DFT results

transition-state theory on ωB97M-V//r²SCAN+rVV10 predicts that the reaction O-[C3H9Si]* + HfCp(NMe2)3 → O-Hf(C5H5)(NMe2)2* + [C3H9Si]NMe2 (HfCp(NMe2)3 = (cyclopentadienyl)tris(dimethylamido)hafnium) at a full inhibitor layer of (dimethylamino)trimethylsilane (bound by SiMe3(NMe2) + H* → SiC3H9* + C2H7N; 2.8 per nm²) on amorphous SiO₂ with 4.1 OH/nm² (1.45 nm² cell, gas at 10 Pa) (remark: not checked against measurements; an unconfirmed saddle; one patch of a glass that a learned potential made; the slab has a lower form; with estimated vibrations) has a log10 of the net rate per site in s⁻¹ at 150 °C, ignoring competing reactions of -28.0, a log10 of the net rate per site in s⁻¹ at 250 °C, ignoring competing reactions of -23.7 and a log10 of the net rate per site in s⁻¹ at 350 °C, ignoring competing reactions of -20.7.